With HSE06 on r²SCAN geometries, we obtain for antimony-doped R3m InGaZnO₄ with a dopant concentration of 3.1×10²¹ cm⁻³ (25% of the gallium sites) (crystalline, Ga and Zn in distinct layers, ordered neutral dopants, lattice constants fixed at pristine r2SCAN values, dopant site symmetry m, SOC neglected) (remark: not checked against measurements) a change in energy on doping of the lowest level arising from the conduction band edge splitting of -2.943 eV, an unfolded spectral weight of the lowest component of the split conduction band minimum of 11 %, an energy shift on doping of the second-lowest component of the split conduction band minimum of 0.884 eV and a fraction of conduction-band-edge spectral weight in the second lowest of the split levels of 67 %. With LAK on r²SCAN geometries, we obtain for 1.4×10²¹ cm⁻³ O-doped GaAlAs₂ (P-4m2 host, As-site dopant fraction 6.25%) (ordered alloy, periodic array of neutral dopants, at the undoped r2SCAN lattice, site symmetry mm2, no spin-orbit coupling) (remark: not checked against measurements; another form is close in energy, and other methods may prefer it; the conduction band edge is ill-defined) a doping-induced conduction band edge shift ΔE_c for the lowest split level (majority spin) of -1.283 eV, a spectral weight of the lowest sublevel of the split conduction band edge (majority spin) of 18 %, a doping-induced conduction band edge shift ΔE_c for the second split level from the bottom (majority spin) of -0.340 eV, a share of spectral weight in the second-lowest sublevel of the split CBM, majority spin of 21 %, a majority-spin ΔE_CB of the third-lowest split conduction band edge level on doping of 0.352 eV and a spectral weight of level 3 (third-lowest in energy) of the split conduction band edge, majority spin of 26 %. With LAK on r²SCAN+rVV10 geometries, we obtain for HfS2 (P-3m1) with P on 2.08% of the S sites (6.2×10²⁰ cm⁻³) (bulk layered structure, periodically repeated neutral impurities, r2SCAN+rVV10 lattice of the pure host, spin-orbit coupling not included) (remark: not checked against measurements) a doping-induced energy shift of the lowest sublevel of the split minority-spin conduction band minimum of 0.000 eV, a spectral weight w of the lowest-lying sublevel of the minority-spin conduction-band edge of 86 %, an energy shift on doping of the second-lowest component of the split conduction band minimum in the minority-spin channel of 0.175 eV and a minority-spin spectral weight of the second-lowest level of the split conduction band edge of 8 %. Calculations on 2H-MoTe2 (P63/mmc) with Re on 12.5% of the Mo sites (1.6×10²¹ cm⁻³) (bulk layered crystal, periodic array of neutral dopants, at the undoped r2SCAN+rVV10 lattice, site symmetry mm2, no spin-orbit coupling) with r²SCAN on r²SCAN+rVV10 geometries (remark: not checked against measurements; another form is close in energy, and other methods may prefer it; the conduction band edge is ill-defined) yield a doping-induced energy shift of the lowest sublevel of the split minority-spin conduction band minimum of -0.159 eV, a spectral weight w of the lowest-lying sublevel of the minority-spin conduction-band edge of 34 %, an energy shift on doping of the second-lowest component of the split conduction band minimum in the minority-spin channel of 0.011 eV and a minority-spin spectral weight of the second-lowest level of the split conduction band edge of 53 %. With LAK on r²SCAN geometries, we obtain for Zn2SnO4 (P4122) with W on 3.12% of the Zn sites (7.7×10²⁰ cm⁻³) (periodic array of neutral dopants, site beside 6 O, at the undoped r2SCAN lattice, site symmetry 2, no spin-orbit coupling) (remark: not checked against measurements) a doping-induced conduction band edge shift ΔE_c for the lowest split level (majority spin) of -0.126 eV, a spectral weight of the lowest sublevel of the split conduction band edge (majority spin) of 48 %, a doping-induced conduction band edge shift ΔE_c for the second split level from the bottom (majority spin) of 0.045 eV and a share of spectral weight in the second-lowest sublevel of the split CBM, majority spin of 50 %. With LAK on r²SCAN geometries, we obtain for bulk GaSb (F-43m) in which 3.12% of the gallium sites are occupied by lead (impurity density 5.5×10²⁰ cm⁻³) (periodic dopant array, charge state q = 0, cell fixed to the undoped r2SCAN+rVV10 lattice, no SOC) (remark: not checked against measurements; its carriers are neither clearly free nor bound) a doping-induced conduction band edge shift ΔE_c for the lowest split level (majority spin) of -0.473 eV, a spectral weight of the lowest sublevel of the split conduction band edge (majority spin) of 12 %, a doping-induced conduction band edge shift ΔE_c for the second split level from the bottom (majority spin) of -0.024 eV and a share of spectral weight in the second-lowest sublevel of the split CBM, majority spin of 85 %. With LAK on r²SCAN geometries, we obtain for Ta-doped ZnO (P63mc, 1.39% of Zn sites substituted, 5.9×10²⁰ cm⁻³) (neutral dopants in a periodic supercell, lattice constants fixed at the undoped r2SCAN values, 3m site symmetry, without SOC) (remark: not checked against measurements; another form is close in energy, and other methods may prefer it; the conduction band edge is ill-defined) a change in energy on doping of the lowest level arising from the conduction band edge splitting of -0.469 eV, an unfolded spectral weight of the lowest component of the split conduction band minimum of 47 %, an energy shift on doping of the second-lowest component of the split conduction band minimum of 0.490 eV and a fraction of conduction-band-edge spectral weight in the second lowest of the split levels of 49 %. With LAK on r²SCAN+rVV10 geometries, we obtain for 2H-MoSe2 (P63/mmc) with Sb on 6.25% of the Se sites (2.0×10²¹ cm⁻³) (bulk layered crystal, periodic array of neutral dopants, at the undoped r2SCAN+rVV10 lattice, no spin-orbit coupling) (remark: not checked against measurements) a doping-induced energy shift of the lowest sublevel of the split minority-spin conduction band minimum of 0.047 eV, a spectral weight w of the lowest-lying sublevel of the minority-spin conduction-band edge of 86 %, an energy shift on doping of the second-lowest component of the split conduction band minimum in the minority-spin channel of 0.193 eV and a minority-spin spectral weight of the second-lowest level of the split conduction band edge of 9 %. Calculations on Fd-3m Si with [Mn_Si] = 1.5×10²¹ cm⁻³ (3.12% of lattice sites) (neutral dopants arranged periodically, fixed undoped r2SCAN cell, without spin-orbit interaction) with DFT (r2SCAN) (remark: not checked against measurements; its carriers are neither clearly free nor bound) yield a doping-induced energy shift of the lowest sublevel of the split minority-spin conduction band minimum of -0.011 eV, a spectral weight w of the lowest-lying sublevel of the minority-spin conduction-band edge of 77 %, an energy shift on doping of the second-lowest component of the split conduction band minimum in the minority-spin channel of 0.786 eV and a minority-spin spectral weight of the second-lowest level of the split conduction band edge of 10 %. With DFT (r2SCAN), we obtain for bulk AlSb (F-43m) in which 1.56% of the antimony sites are occupied by sulfur (impurity density 2.7×10²⁰ cm⁻³) (periodic dopant array, charge state q = 0, cell fixed to the undoped r2SCAN+rVV10 lattice, no SOC) (remark: not checked against measurements; its carriers are neither clearly free nor bound; the conduction band edge is ill-defined) a change in energy on doping of the lowest level arising from the conduction band edge splitting of -0.143 eV, an unfolded spectral weight of the lowest component of the split conduction band minimum of 29 %, an energy shift on doping of the second-lowest component of the split conduction band minimum of 0.036 eV and a fraction of conduction-band-edge spectral weight in the second lowest of the split levels of 68 %. With HSE06 on r²SCAN geometries, we obtain for O-doped AlP (F-43m, 6.25% of P sites substituted, 1.5×10²¹ cm⁻³) (neutral dopants in a periodic supercell, lattice constants fixed at the undoped r2SCAN values, 3m site symmetry, without SOC) (remark: not checked against measurements) a doping-induced conduction band edge shift ΔE_c for the lowest split level (majority spin) of -1.192 eV, a spectral weight of the lowest sublevel of the split conduction band edge (majority spin) of 10 %, a doping-induced conduction band edge shift ΔE_c for the second split level from the bottom (majority spin) of 0.023 eV, a share of spectral weight in the second-lowest sublevel of the split CBM, majority spin of 65 %, a majority-spin ΔE_CB of the third-lowest split conduction band edge level on doping of 0.493 eV and a spectral weight of level 3 (third-lowest in energy) of the split conduction band edge, majority spin of 19 %. With LAK on r²SCAN geometries, we obtain for MgZnO₂:Sn (Pmc2₁, No. 26) with Sn substituting for 3.12% of the Zn (6.6×10²⁰ cm⁻³) (ordered alloy supercell, periodic charge-neutral doping, pristine r2SCAN lattice constants, SOC not included) (remark: not checked against measurements; the conduction band edge is ill-defined) a change in energy on doping of the lowest level arising from the conduction band edge splitting of -1.025 eV, an unfolded spectral weight of the lowest component of the split conduction band minimum of 31 %, an energy shift on doping of the second-lowest component of the split conduction band minimum of 0.336 eV and a fraction of conduction-band-edge spectral weight in the second lowest of the split levels of 68 %. Calculations on SiGe (F-43m) with S on 3.12% of the Si sites (7.3×10²⁰ cm⁻³) (ordered alloy, periodic array of neutral dopants, at the undoped r2SCAN lattice, site symmetry -43m, no spin-orbit coupling) with HSE06 on r²SCAN geometries (remark: not checked against measurements; another form is close in energy, and other methods may prefer it; its carriers are neither clearly free nor bound; the conduction band edge is ill-defined) yield a change in energy on doping of the lowest level arising from the conduction band edge splitting of -0.368 eV, an unfolded spectral weight of the lowest component of the split conduction band minimum of 31 %, an energy shift on doping of the second-lowest component of the split conduction band minimum of 0.002 eV, a fraction of conduction-band-edge spectral weight in the second lowest of the split levels of 35 %, a shift ΔE of the third-lowest CBM-derived level upon doping of 0.190 eV and a spectral weight of the third-lowest level of the split bottom of the conduction band of 32 %. With DFT (r2SCAN), we obtain for oxygen-doped cubic BN (space group F-43m), 1.56% N-site substitution, 1.3×10²¹ cm⁻³ (neutral dopants arranged periodically, fixed undoped r2SCAN cell, without spin-orbit interaction) (remark: not checked against measurements) a change in energy on doping of the lowest level arising from the conduction band edge splitting of -0.407 eV, an unfolded spectral weight of the lowest component of the split conduction band minimum of 30 %, an energy shift on doping of the second-lowest component of the split conduction band minimum of 0.044 eV and a fraction of conduction-band-edge spectral weight in the second lowest of the split levels of 67 %. Calculations on bulk AlSb (F-43m) in which 3.12% of the antimony sites are occupied by oxygen (impurity density 5.4×10²⁰ cm⁻³) (dopants neutral and periodically arranged, cell fixed at undoped r2SCAN+rVV10, Wyckoff site symmetry 3m, no SOC) with LAK on r²SCAN geometries (remark: not checked against measurements) yield a doping-induced conduction band edge shift ΔE_c for the lowest split level (majority spin) of 0.010 eV, a spectral weight of the lowest sublevel of the split conduction band edge (majority spin) of 78 %, a doping-induced conduction band edge shift ΔE_c for the second split level from the bottom (majority spin) of 0.244 eV and a share of spectral weight in the second-lowest sublevel of the split CBM, majority spin of 9 %. Calculations on Ge-doped AlN (P63mc, 1.39% of Al sites substituted, 6.7×10²⁰ cm⁻³) (neutral dopants arranged periodically, fixed undoped r2SCAN cell, without spin-orbit interaction) with LAK on r²SCAN geometries (remark: not checked against measurements; the conduction band edge is ill-defined) yield a doping-induced energy shift of the lowest sublevel of the split minority-spin conduction band minimum of -0.437 eV, a spectral weight w of the lowest-lying sublevel of the minority-spin conduction-band edge of 42 %, an energy shift on doping of the second-lowest component of the split conduction band minimum in the minority-spin channel of 0.203 eV and a minority-spin spectral weight of the second-lowest level of the split conduction band edge of 55 %. With LAK on r²SCAN geometries, we obtain for Si:N (Fd-3m, [N] = 2.3×10²⁰ cm⁻³, 0.463% of Si sites) (neutral dopants in a periodic supercell, lattice constants fixed at the undoped r2SCAN values, 3m site symmetry, without SOC) (remark: not checked against measurements; another form is close in energy, and other methods may prefer it) a doping-induced energy shift of the lowest sublevel of the split minority-spin conduction band minimum of -0.064 eV, a spectral weight w of the lowest-lying sublevel of the minority-spin conduction-band edge of 36 %, an energy shift on doping of the second-lowest component of the split conduction band minimum in the minority-spin channel of 0.013 eV, a minority-spin spectral weight of the second-lowest level of the split conduction band edge of 48 %, a minority-spin shift of the third-lowest conduction-band-edge sublevel upon doping of 0.188 eV and a minority-spin spectral weight of the third-lowest level of the split bottom of the conduction band of 14 %. With DFT (r2SCAN), we obtain for GaAlAs₂ (space group P-4m2) in which O replaces 1.56% of the As atoms (3.4×10²⁰ cm⁻³) (ordered alloy, periodic array of neutral dopants, at the undoped r2SCAN lattice, site symmetry mm2, no spin-orbit coupling) (remark: not checked against measurements; another form is close in energy, and other methods may prefer it) a doping-induced conduction band edge shift ΔE_c for the lowest split level (majority spin) of -0.086 eV, a spectral weight of the lowest sublevel of the split conduction band edge (majority spin) of 27 %, a doping-induced conduction band edge shift ΔE_c for the second split level from the bottom (majority spin) of 0.051 eV, a share of spectral weight in the second-lowest sublevel of the split CBM, majority spin of 30 %, a majority-spin ΔE_CB of the third-lowest split conduction band edge level on doping of 0.127 eV and a spectral weight of level 3 (third-lowest in energy) of the split conduction band edge, majority spin of 21 %. With HSE06 on r²SCAN geometries, we obtain for sulfur-doped cubic BN (space group F-43m), 1.56% N-site substitution, 1.3×10²¹ cm⁻³ (neutral dopants arranged periodically, fixed undoped r2SCAN cell, without spin-orbit interaction) (remark: not checked against measurements) a change in energy on doping of the lowest level arising from the conduction band edge splitting of -0.231 eV, an unfolded spectral weight of the lowest component of the split conduction band minimum of 33 %, an energy shift on doping of the second-lowest component of the split conduction band minimum of -0.176 eV and a fraction of conduction-band-edge spectral weight in the second lowest of the split levels of 66 %. Calculations on Ge (Fd-3m) with V on 3.12% of the Ge sites (1.4×10²¹ cm⁻³) (periodic array of neutral dopants, at the undoped r2SCAN lattice, no spin-orbit coupling, conduction band edge taken at L) with TASK on r²SCAN geometries (remark: not checked against measurements) yield a doping-induced conduction band edge shift ΔE_c for the lowest split level (majority spin) of 0.021 eV, a spectral weight of the lowest sublevel of the split conduction band edge (majority spin) of 53 %, a doping-induced conduction band edge shift ΔE_c for the second split level from the bottom (majority spin) of 0.433 eV, a share of spectral weight in the second-lowest sublevel of the split CBM, majority spin of 14 %, a majority-spin ΔE_CB of the third-lowest split conduction band edge level on doping of 0.605 eV and a spectral weight of level 3 (third-lowest in energy) of the split conduction band edge, majority spin of 12 %. Calculations on Zn₂SnO₄ (P₄₁₂₂) with Ce replacing 12.5% of the Sn atoms, i.e. 1.5×10²¹ Ce atoms per cm³ (neutral dopants arranged periodically, fixed undoped r2SCAN cell, without spin-orbit interaction) with TASK on r²SCAN geometries (remark: not checked against measurements) yield a change in energy on doping of the lowest level arising from the conduction band edge splitting of 0.191 eV, an unfolded spectral weight of the lowest component of the split conduction band minimum of 73 %, an energy shift on doping of the second-lowest component of the split conduction band minimum of 0.371 eV and a fraction of conduction-band-edge spectral weight in the second lowest of the split levels of 16 %. Calculations on tellurium-doped R3m InGaZnO₄ with a dopant concentration of 1.4×10²¹ cm⁻³ (11.1% of the gallium sites) (crystalline, Ga and Zn in distinct layers, ordered neutral dopants, lattice constants fixed at pristine r2SCAN values, dopant site symmetry m, SOC neglected) with LAK on r²SCAN geometries (remark: not checked against measurements; another form is close in energy, and other methods may prefer it; the conduction band edge is ill-defined) yield a doping-induced energy shift of the lowest sublevel of the split minority-spin conduction band minimum of -1.642 eV, a spectral weight w of the lowest-lying sublevel of the minority-spin conduction-band edge of 29 %, an energy shift on doping of the second-lowest component of the split conduction band minimum in the minority-spin channel of 0.481 eV and a minority-spin spectral weight of the second-lowest level of the split conduction band edge of 66 %. With TASK on r²SCAN geometries, we obtain for 4H-SiC:Zn (P63mc, [Zn] = 3.0×10²¹ cm⁻³, 6.25% of Si sites) (dopants: neutral and periodic, site: hexagonal, neighbors: 4 C, lattice: undoped r2SCAN, site symmetry: 3m, SOC: off) (remark: not checked against measurements; another form is close in energy, and other methods may prefer it; its carriers are neither clearly free nor bound) a doping-induced energy shift of the lowest sublevel of the split minority-spin conduction band minimum of 0.081 eV, a spectral weight w of the lowest-lying sublevel of the minority-spin conduction-band edge of 24 %, an energy shift on doping of the second-lowest component of the split conduction band minimum in the minority-spin channel of 0.211 eV, a minority-spin spectral weight of the second-lowest level of the split conduction band edge of 40 %, a minority-spin shift of the third-lowest conduction-band-edge sublevel upon doping of 0.567 eV and a minority-spin spectral weight of the third-lowest level of the split bottom of the conduction band of 21 %. Calculations on O-doped AlSb (F-43m, 6.25% of Sb sites substituted, 1.1×10²¹ cm⁻³) (dopants neutral and periodically arranged, cell fixed at undoped r2SCAN+rVV10, Wyckoff site symmetry 3m, no SOC) with TASK on r²SCAN geometries (remark: not checked against measurements) yield a doping-induced energy shift of the lowest sublevel of the split minority-spin conduction band minimum of -0.714 eV, a spectral weight w of the lowest-lying sublevel of the minority-spin conduction-band edge of 7 %, an energy shift on doping of the second-lowest component of the split conduction band minimum in the minority-spin channel of 0.046 eV, a minority-spin spectral weight of the second-lowest level of the split conduction band edge of 68 %, a minority-spin shift of the third-lowest conduction-band-edge sublevel upon doping of 0.387 eV and a minority-spin spectral weight of the third-lowest level of the split bottom of the conduction band of 13 %.